Simulation summary

- α-cristobalite SiO2(101) with 4.9 NH2 per nm², band of the N-H stretch of NH2 bonded to Hf and Si (the lower in wavenumber of 2 such; one mode per cell) at the reacting site after the step N-H* + HfCl4 → N-HfCl3* + HCl, 1.6 nm² cell: rev-vdW-DF2 (remark: such values missed their lab check in r2SCAN+rVV10; one of several forms of this termination; the product may have lower forms) harm. freq. 3267 cm-1
- diamond cubic Si (Fd-3m), C on Si's site next to interstitial N, charge +1, Cs symmetry, local vibrational mode: the highest of 5, mainly a stretch of Si-N: PBEsol at r2SCAN's lattice harmonic frequency calculated in the 64-atom host supercell with one k-point 854 cm-1